First-principles data

## rhombohedral Sb in #166, +3% (10-10) biaxial strain, out-of-plane dimension fixed
DFT-PBEsol results
electronic density of states near the Fermi level (within about 0.2 eV): 0.070 states/eV per atom
energy relative to the unstrained structure: 16.04 meV atom⁻¹
mean biaxial stress (tension positive): 2.635 GPa

## TaZrCGe in #187
HSE12s results
electronic density of states near the Fermi level (within about 0.2 eV): 0.458 states/eV per atom

## La₂Sb in #129
optB88-vdW results
electronic density of states near the Fermi level (within about 0.2 eV): 1.174 states/eV per atom

## Mg₃La in #221
DFT-r2SCAN results
electronic density of states near the Fermi level (within about 0.2 eV): 1.109 states/eV per atom
average electron speed at the Fermi level: 3.512 10⁵ m/s

## TiAg₂ in #65, fixed TiRu₂ cell
rSCAN results
electronic density of states near the Fermi level (within about 0.2 eV): 0.655 states/eV per atom
spin polarization near E_F: 16.62 %
largest local magnetic moment (spin contribution): 1.081 μB

## Sc2HfIr2 in P-3m1
DFT-r2SCAN results
electronic density of states near the Fermi level (within about 0.2 eV): 0.550 states/eV per atom

## Ti₂Zr₂GeSi in #99
DFT-HSE06 results
remark: doubtful: the average over energy may be far from the value at the Fermi level itself, and can even change the other way
electronic density of states near the Fermi level (within about 0.2 eV): 0.612 states/eV per atom

## Ni₂Co₃ in #139
DFT-r2SCAN results
electronic density of states near the Fermi level (within about 0.2 eV): 0.793 states/eV per atom
spin polarization near E_F: -66.39 %
elastic modulus C11: 223.3 GPa
elastic modulus C12: 237.1 GPa
elastic modulus C13: 160.5 GPa
elastic modulus C33: 333.6 GPa